Calculated properties

Zr$_{3}$MoRu$_{2}$Si$_{3}$ [Cm, No. 8]
functional: DFT (r2SCAN)
a: 6.963 angstrom
b-axis lattice constant: 11.87 angstrom
c-axis length: 3.504 angstrom

MnFeAl2 [I-4m2], Zn substituting for Al (site 2 of 2), 1 in 18
functional: DFT (r2SCAN)
a: 3.666 angstrom
c-axis length: 7.944 angstrom
mean dopant–neighbour distance over the 12 closest atoms: 2.664 angstrom
relative change in volume per atom: 0.149 %

Ru2Al3 [I4/mmm], Au substituting for Al (next to 6 Al and 8 Ru), 1 in 15
functional: DFT (r2SCAN)
a: 3.094 angstrom
c-axis length: 14.32 angstrom
mean dopant–neighbour distance over the 14 closest atoms: 2.823 angstrom
relative change in volume per atom: 1.397 %

Mo$_{5}$Cr$_{4}$ [I4/mmm, No. 139], tungsten dopant on a molybdenum site (14-fold site), 20% W-doped
functional: DFT (r2SCAN)
a: 9.076 angstrom
c-axis length: 3.042 angstrom
mean dopant–neighbour distance over the 14 closest atoms: 2.815 angstrom
relative change in volume per atom: 0.293 %